{"compound": "SrPdZn2Ge", "space_group": "Imm2", "method": "r2SCAN", "DOS at the Fermi level [per eV per atom]": 0.40}
{"compound": "Fe2CoZnC", "space_group": "C2/m", "method": "r2SCAN", "DOS at the Fermi level [per eV per atom]": 0.37}
{"compound": "Sc4PdAu2Zn", "space_group": "R-3m", "method": "r2SCAN", "DOS at the Fermi level [per eV per atom]": 0.59}
{"compound": "Hf3Ir2Si3", "space_group": "Cmcm", "method": "r2SCAN", "DOS at the Fermi level [per eV per atom]": 0.51}
{"compound": "Ba3Ag2Ge4", "space_group": "C2/m", "method": "r2SCAN", "DOS at the Fermi level [per eV per atom]": 0.55}
{"compound": "Mg3CuZn2", "space_group": "Cmmm", "method": "r2SCAN", "DOS at the Fermi level [per eV per atom]": 0.30}
{"compound": "TiTe3", "space_group": "Cmcm", "method": "r²SCAN+rVV10", "DOS at the Fermi level [per eV per atom]": 0.29}
{"compound": "AgAu2GeTe4", "space_group": "I-42m", "method": "r²SCAN+rVV10", "DOS at the Fermi level [per eV per atom]": 0.50}
{"compound": "MgPd3Au2", "space_group": "P-62m", "method": "r2SCAN", "DOS at the Fermi level [per eV per atom]": 0.36}
{"compound": "Ag5Zn8", "space_group": "I-43m", "method": "r2SCAN", "DOS at the Fermi level [per eV per atom]": 0.13}
{"compound": "Ca2YZn", "space_group": "P4mm", "method": "r2SCAN", "DOS at the Fermi level [per eV per atom]": 0.60}
{"compound": "CaAgGa", "space_group": "Imm2", "method": "r2SCAN", "DOS at the Fermi level [per eV per atom]": 0.41}
{"compound": "MgWNi6", "space_group": "P4/mmm", "method": "r2SCAN", "DOS at the Fermi level [per eV per atom]": 0.17}
{"compound": "Sr5Ag2Bi5", "space_group": "C2/m", "method": "r²SCAN+rVV10", "DOS at the Fermi level [per eV per atom]": 0.34}
{"compound": "NaAu4Ga2", "space_group": "P2_1/c", "method": "r2SCAN", "DOS at the Fermi level [per eV per atom]": 0.20}
{"compound": "HfAl2Ge", "space_group": "I4/mmm", "method": "r2SCAN", "DOS at the Fermi level [per eV per atom]": 0.36}
{"compound": "Sc4Co2IrCu", "space_group": "R-3m", "method": "r2SCAN", "DOS at the Fermi level [per eV per atom]": 0.59}
{"compound": "YMg5Pt6", "space_group": "P2/m", "method": "r2SCAN", "DOS at the Fermi level [per eV per atom]": 0.24}
{"compound": "Y2Sc2Ge2O", "space_group": "I4/mmm", "method": "r2SCAN", "DOS at the Fermi level [per eV per atom]": 0.35}
{"compound": "LaTe", "space_group": "P6_3/mmc", "method": "r²SCAN+rVV10", "DOS at the Fermi level [per eV per atom]": 0.63}
{"compound": "Heusler Cu2TiIn", "space_group": "Fm-3m", "method": "r2SCAN", "DOS at the Fermi level [per eV per atom]": 0.45}
{"compound": "La3SnS6", "space_group": "Cmc2_1", "method": "r²SCAN+rVV10", "DOS at the Fermi level [per eV per atom]": 0.13}
{"compound": "Y8CuIn3", "space_group": "P63mc", "method": "r2SCAN", "DOS at the Fermi level [per eV per atom]": 0.76}
{"compound": "LiBa2Ag4Al5", "space_group": "Amm2", "method": "r2SCAN", "DOS at the Fermi level [per eV per atom]": 0.39}